First-principles data

compound & case & functional & remark & result \\
\hline
a free-standing (001) film of 6 cation layers cut from polar orthorhombic (Pca21) HfO2 & polar axis c, with 2 × (O added as a peroxide) on each face per 26 Å² cell, faces named by its polarization as cut & r2SCAN on r2SCAN+rVV10 geometries & not checked against measurements; the film left that phase as it relaxed, and what it became depends on the search & surface excess energy per unit area relative to the parent crystal and gaseous O$_2$ at 0 K, averaged over both sides 2.018 J m-2; formation energy relative to monoclinic P21/c bulk and gas-phase O$_2$ at 0 K 611.7 meV per cation; ΔE$_{vac}$ (P+ surface minus P− surface) 0.00 eV \\
a free-standing (001) film of 6 cation layers cut from polar orthorhombic (Pca21) ZrO2 & polar axis c, with 4 H2O taken up on each face per 27 Å² cell, faces named by its polarization as cut & PBEsol on r2SCAN+rVV10 geometries & not checked against measurements; the film left that phase as it relaxed, and what it became depends on the search & surface excess energy per unit area relative to the parent crystal and gaseous H$_2$O at 0 K, averaged over both sides -1.120 J m-2; formation energy relative to monoclinic P21/c bulk and gas-phase H$_2$O at 0 K -258.7 meV per cation \\
vacuum-separated Hf$_{0.5}$Zr$_{0.5}$O$_2$ (101) slab containing 8 cation planes and constructed from the non-centrosymmetric orthorhombic structure (space group Pca2_1) & polar axis c, Hf and Zr in alternate planes, at +3% biaxial strain, with 1 × (OH⁻ added on the positive face and H⁺ added on the negative face) per 39 Å² cell & one-shot HSE06 on r2SCAN+rVV10 orbitals and geometries & not checked against measurements; includes the effect of the field from its faces' net charge & excess energy per surface area (mean of both faces, relative to the equally strained crystal and free H2O at 0 K) 1.142 J/m²; energy relative to the bulk monoclinic (P21/c) phase without strain and free H2O at 0 K 475.1 meV per cation; ΔE per surface charge pair added by H$_2$O uptake, vs. the bare slab (negative if favorable) -2.188 eV \\